Simulation summary

r2SCAN meta-GGA run on cubic RuSeS (P213) finished: compression modulus = 164 GPa
r2SCAN meta-GGA run on monoclinic La2Pt (P21/c) finished: compression modulus = 46 GPa